Calculated properties

We ran r2SCAN meta-GGA on a vacancy–N defect pair (VAs–NAs) in zinc blende gallium(III) arsenide (charge +3, atom: Ga with 1 N at 1.97 Å and 2 As at 2.45 Å, 2.0 Å from the defect) and found that its ground-state Bader charge of Ga is 0.87 e and its shift in the QTAIM atomic charge of Ga from its value in the defect-free crystal is 0.20 e.

We ran r2SCAN meta-GGA on a vacancy–As defect pair (VGa–AsN) in wurtzite gallium(III) nitride (charge -3, atom: Ga with 3 N at 1.97 to 1.98 Å and 1 As at 2.32 Å, 2.3 Å from the defect) and found that its ground-state Bader charge of Ga is 1.26 e and its shift in the QTAIM atomic charge of Ga from its value in the defect-free crystal is -0.35 e.